## NiAuIn2(11-20) in P-3m1, slab thickness = 8.3 Å
r2SCAN+SOC results
remark: doubtful: it includes the strain energy of another functional's geometry
surface energy: 0.96 J m-2

## FeCo2(11-20) in P-3m1, slab thickness = 7.9 Å
DFT-PBEsol results
surface energy: 2.62 J m-2

## CaZnO2(001) in Pnma, slab thickness = 5.3 Å
DFT-PBEsol results
surface energy: 0.94 J m-2

## ZnInGeAs3 in Cm, (010) surface, 4.1 Å film
DFT-r2SCAN results
surface energy: 0.49 J m-2